Computed values

When BaCsBr3 (#63) is calculated with DD-r²SCANH with spin-orbit coupling, the Eg^dir − Eg (DD-r2SCANH) is 0.02 eV. When Mg4Nb2O9 (P-3c1) is calculated with DD-r²SCANH with spin-orbit coupling, the Eg^dir − Eg (DD-r2SCANH) is 0.00 eV. When barium chlorofluoride (BaClF) (#216) is calculated with DD-r²SCANH with spin-orbit coupling, the Eg^dir − Eg (DD-r2SCANH) is 0.05 eV. We ran DD-r²SCANH with spin-orbit coupling on Ba3SiO3 (P4/nbm) and found that its Eg^dir − Eg (DD-r2SCANH) is 0.00 eV. When ScCu3Se3 (#148) is calculated with DD-r²SCANH with spin-orbit coupling, the Eg^dir − Eg (DD-r2SCANH) is 0.11 eV. When Ba2MgB2O6 (#166) is calculated with DD-r²SCANH with spin-orbit coupling, the Eg^dir − Eg (DD-r2SCANH) is 0.06 eV. We ran DD-r²SCANH on Mg2P2O7·3H2O (#1) and found that its Eg^dir − Eg (DD-r2SCANH) is 0.10 eV. When LiAuF4 (P21/c) is calculated with DD-r²SCANH with spin-orbit coupling, the Eg^dir − Eg (DD-r2SCANH) is 0.17 eV. When SrGe2O5 (#2) is calculated with DD-r²SCANH with spin-orbit coupling, the Eg^dir − Eg (DD-r2SCANH) is 0.05 eV. We ran DD-r²SCANH with spin-orbit coupling on MgPtO3 (R-3) and found that its Eg^dir − Eg (DD-r2SCANH) is 0.08 eV. We ran DD-r²SCANH with spin-orbit coupling on tin(II) oxide (SnO) (#31) and found that its Eg^dir − Eg (DD-r2SCANH) is 0.69 eV. We ran DD-r²SCANH with spin-orbit coupling on Pa2SrO6 (#164) and found that its Eg^dir − Eg (DD-r2SCANH) is 0.05 eV. When GaGeTe (P-3m1) is calculated with DD-r²SCANH with spin-orbit coupling, the Eg^dir − Eg (DD-r2SCANH) is 0.18 eV. When IrGaS3 (#36) is calculated with DD-r²SCANH with spin-orbit coupling, the Eg^dir − Eg (DD-r2SCANH) is 0.04 eV. We ran DD-r²SCANH with spin-orbit coupling on PtZn2O4 (#74) and found that its Eg^dir − Eg (DD-r2SCANH) is 0.39 eV. We ran DD-r²SCANH with spin-orbit coupling on lutetium trichloride (LuCl3) (#148) and found that its Eg^dir − Eg (DD-r2SCANH) is 0.26 eV. When Mg2NiH4 (C2/c) is calculated with DD-r²SCANH, the Eg^dir − Eg (DD-r2SCANH) is 0.11 eV. When Cu5ScS4 (P2/m) is calculated with DD-r²SCANH with spin-orbit coupling, the Eg^dir − Eg (DD-r2SCANH) is 0.12 eV. When Be2AlF7 (R-3) is calculated with DD-r²SCANH, the Eg^dir − Eg (DD-r2SCANH) is 0.19 eV. When aluminium orthophosphate (AlPO4) (#9) is calculated with DD-r²SCANH, the Eg^dir − Eg (DD-r2SCANH) is 0.00 eV. We ran DD-r²SCANH with spin-orbit coupling on Hf2TeO6 (#14) and found that its Eg^dir − Eg (DD-r2SCANH) is 0.18 eV. When LiCs3S2 (#11) is calculated with DD-r²SCANH with spin-orbit coupling, the Eg^dir − Eg (DD-r2SCANH) is 0.02 eV. We ran DD-r²SCANH with spin-orbit coupling on GaRbS2 (#15) and found that its Eg^dir − Eg (DD-r2SCANH) is 0.05 eV. We ran DD-r²SCANH with spin-orbit coupling on Au2CuTlS2 (#162) and found that its Eg^dir − Eg (DD-r2SCANH) is 0.15 eV. We ran DD-r²SCANH with spin-orbit coupling on Sr2H2S3O12 (#2) and found that its Eg^dir − Eg (DD-r2SCANH) is 0.02 eV. When marshite (copper monoiodide) is calculated with DD-r²SCANH with spin-orbit coupling, the Eg^dir − Eg (DD-r2SCANH) is 0.00 eV. When bismuth oxysulphide (Bi2O2S) (#62) is calculated with DD-r²SCANH with spin-orbit coupling, the Eg^dir − Eg (DD-r2SCANH) is 0.43 eV. We ran DD-r²SCANH with spin-orbit coupling on niobium(IV) bromide (NbBr4) (#12) and found that its Eg^dir − Eg (DD-r2SCANH) is 0.04 eV. We ran DD-r²SCANH with spin-orbit coupling on mixed-valence perovskite AuCsCl3 and found that its Eg^dir − Eg (DD-r2SCANH) is 0.02 eV. When thorium oxide difluoride (ThOF2) (#194) is calculated with DD-r²SCANH with spin-orbit coupling, the Eg^dir − Eg (DD-r2SCANH) is 0.00 eV. We ran DD-r²SCANH with spin-orbit coupling on mercurous tellurite (Hg2TeO3) (#28) and found that its Eg^dir − Eg (DD-r2SCANH) is 0.18 eV. We ran DD-r²SCANH with spin-orbit coupling on lead lutetium tantalate (Pb2LuTaO6) (#225) and found that its Eg^dir − Eg (DD-r2SCANH) is 0.00 eV.